Compound	Space group	System	Theory	Remark	Result
ScAlO3	No. 146	-	PBE	doubtful: the result may have an error that comes from the set-up or the analysis	average first-shell bond length around the Sc site 2.089 angstrom
HfTiSi2	No. 31	-	PET-OMAD-S (machine-learned potential)	-	E_form -0.87 eV per atom
Co3Pt2Cu3	P-4m2	+2.25% uniaxial strain along [001], other dimensions held	BLYP	-	electronic density of states near the Fermi level (within about 0.2 eV) 1.080 states/eV per atom; near-EF spin polarization -66.22 %; maximum atom-resolved spin moment 1.759 μ_B
CoVO4	No. 65	-	r2SCAN	-	electronic density of states near the Fermi level (within about 0.2 eV) 0.385 states/eV per atom
TaSSe	No. 10	-	LDA	-	electronic density of states near the Fermi level (within about 0.4 eV) 0.455 states/eV per atom
ZnPb3	No. 225	-	revPBE	-	mean atomic volume 29.6 Å³/atom
K2PtCl6-type Rb2TiCl6	-	-	SevenNet-0 (machine-learned potential)	-	longitudinal acoustic velocity (polycrystalline average) 2.340 km/s; polycrystalline transverse sound velocity 1.135 km/s; Debye temperature (elastic) 122.4 K
Li2NbTaSe6	No. 148	-	PBEsol	-	density 6.023 g/cm3; mean NN distance 2.555 angstrom; lattice parameter a 6.499 angstrom; c-axis lattice parameter 17.22 angstrom; average nearest-neighbor distance at the 8-coordinate Ta site 2.685 angstrom
Bi2ScAlO6	No. 123	at 8 GPa	PET-OMAD-S (machine-learned potential)	-	mean atomic volume 11.3 Å³/atom
Mo2SSe3	No. 31	-0.8% biaxial strain in the (001) plane	MACE-MPA-0+D3(BJ) (machine-learned potential)	-	energy difference ΔE with respect to the unstrained lattice 1.951 meV per atom; mean in-plane stress (negative in compression) -1.996 GPa
CuSnO2	No. 99	-	PBE+D3(BJ)	-	mean NN distance 2.028 angstrom; lattice parameter a 3.836 angstrom; average nearest-neighbor distance at the 4-coordinate Cu site 1.950 angstrom
Ga2AlN3	No. 186	-	PBEsol	-	E_form -0.92 eV per atom